Computed values

Sr2Ca2InBi intermetallic [Pmm2]; PET-OMat-S (machine-learned potential); formation energy referenced to the P4mm phases of Ca4InBi and Sr4InBi: 1.791 meV/atom